First-principles data

monoclinic Sr5Ag2 [C2/c] by r²SCAN -> bulk modulus K 18 GPa
LaY31Ag32 [Im-3m] by r²SCAN -> magnetization M 0.00 μB per atom
Ca2PO3N [Pnma] by r²SCAN+rVV10 -> mass density 3.37 g/cm³, energy above the convex hull of competing phases -18 meV/atom, atomization energy per atom 5.76 eV/atom
cubic ZrPdSn [F-43m] by r²SCAN -> shear modulus μ 62 GPa, E 160 GPa
monoclinic KNd2NbO6 [C2/m] by r²SCAN+rVV10 -> bulk modulus K 115 GPa
monoclinic CuPd5Se8(101) surface [C2/m] by r²SCAN -> workfunction 5.40 eV
orthorhombic Rb2SiAs2 [Ibam] by r²SCAN+rVV10 -> volume 31.7 Å³/atom
orthorhombic Rb2ZnSnSe4 [Fddd] by r²SCAN -> bulk modulus K 14 GPa
tetragonal Be15Sn16CP32 [P-4] by r²SCAN -> heat of formation -0.21 eV/atom
orthorhombic ScWB3 [Cmcm] by r²SCAN -> volume 9.9 Å³/atom
orthorhombic Cd2SiAs4 [Pnma] by r²SCAN -> volume 24.2 Å³/atom
cubic GdCu4Hg(311) surface [F-43m] by r²SCAN -> surface energy per unit area 1.44 J m-2
orthorhombic Ho3GaO6 [Cmc21] by HSE06 -> mass density 8.44 g/cm³, energy above the convex hull of competing phases 5 meV/atom
triclinic Al7VSi8O28 [P1] by r²SCAN -> mass density 3.23 g/cm³, energy above the convex hull of competing phases 19 meV/atom, atomization energy per atom 6.43 eV/atom
orthorhombic Sr2Rh3 [Cmce] by r²SCAN -> magnetization M 0.00 μB per atom
tetragonal Hf3TaC4(110) surface [P4/mmm] by r²SCAN (remark: on (110), O next to Hf, H to C) -> E_FS(H2O dissociation, adjacent fragments, r²SCAN) -1.27 eV
tetragonal Hf4Ru12C3 [P4/mmm] by r²SCAN (remark: the magnetic order is undecided) -> highest magnetic moment on any atom 0.28 μB, saturation magnetic polarisation J_s 0.00 T, magnitude of the spin polarization at the Fermi level 0.00 %, magnetic energy difference ΔE = E_other − E_FM (lowest-energy other order) -1 meV per magnetic atom
monoclinic Cu2GeO3 [Cc], substitutional nitrogen on the oxygen site (N_O) by the study of a defect (r²SCAN, against HSE06's band edges) -> dopant formation energy ΔE_f at E_F = E_VBM + E_g/2 1.76 eV
orthorhombic dirubidium molybdate(210) surface [Pnma] by r²SCAN+rVV10 -> surface energy per unit area 0.40 J m-2
Ta2Te3 [C2/m] by r²SCAN+rVV10 -> mass density 9.31 g/cm³, energy above the convex hull of competing phases -22 meV/atom, atomization energy per atom 5.19 eV/atom, D(E_F) 0.32 per eV per atom
monoclinic Be2Sn2AsP3 [C2], cobalt in an interstitial position (Co_i) by r²SCAN, against HSE06's band edges -> donor level below the CBM 0.77 eV, acceptor energy level E_A measured from the top of the valence band 1.27 eV, depth of the defect's deepest level from the nearer band edge 0.70 eV
orthorhombic Nb4GaC2 [Cmcm] by r²SCAN -> Wulff shape elongation 1.05, flatness of the Wulff polyhedron 1.05, surface area fraction of the dominant form on the equilibrium crystal shape 48 %, mean specific surface energy of the Wulff polyhedron 2.31 J m-2, formation energy of a 5 nm nanoparticle -0.330 eV/atom, sphericity (Wulff construction) 0.91
triclinic Ag7Cd5Si4S16 [P1], non-spin-polarized by r²SCANh -> volume 22.6 Å³/atom
monoclinic AlSb24As7S48 [Cm] by HSE06 -> calculated electronic band gap 1.99 eV